First-principles data

substitutional Cu on Si sites at the (114)[1-10] symmetric tilt grain boundary of C11b-WSi2, Si substitutional site, 1.7 Å off the boundary plane, 1 solute/0.82 nm² by r²SCAN (remark: not checked against measurements) => E_seg vs. substitutional solute in bulk WSi2 (E_seg < 0: segregation favored) -0.52 eV